DFT results

YZnRhGe2 [I-4m2] / LDA / volume 16.7 Å³ per atom
IrPtCo6Ni2 [Pm] / r2SCAN+rVV10 / volume 11.7 Å³ per atom
V9Mo2 [C2/m] / r2SCAN / volume 13.6 Å³ per atom
Y6Zn5Al [Cmmm] / PBEsol / volume 22.0 Å³ per atom